* the product complex of the gas-phase ligand exchange WO(CH3)Cl3 + Al(CH3)3 → WO(CH3)2Cl2 + Al(CH3)2Cl, singlet: r2SCAN-D4//ωB97X-D3(BJ) (remark: not checked against measurements) H − H(separated reactants) at 298 K -135.9 kJ/mol
* product complex for the gas-phase ligand-exchange reaction ReCl$_{5}$ + SiH(CH$_{3}$)$_{3}$ → ReHCl$_{4}$ + SiCl(CH$_{3}$)$_{3}$, spin triplet: ωB97M-V//ωB97X-D3(BJ) (ωB97X-V for some structures) (remark: not checked against measurements; strong spin-orbit coupling is left out) H − H(separated reactants) at 298 K -95.0 kJ/mol
* intermediate formed when TaHI$_{4}$ undergoes gas-phase ligand exchange with BH$_{3}$ to yield TaH$_{2}$I$_{3}$ and BH$_{2}$I, spin singlet, original and newly formed bonds coexisting: PW6B95-D3(BJ)//ωB97X-D3(BJ) (remark: not checked against measurements) H − H(separated reactants) at 298 K -94.8 kJ/mol
* encounter complex in the gas-phase protolytic reaction of MoO$_{2}$(OH)Br with H$_{2}$O yielding MoO$_{2}$(OH)$_{2}$ and HBr, singlet state: PW6B95-D3(BJ)//ωB97X-D3(BJ) (remark: not checked against measurements) H − H(separated reactants) at 298 K -36.4 kJ/mol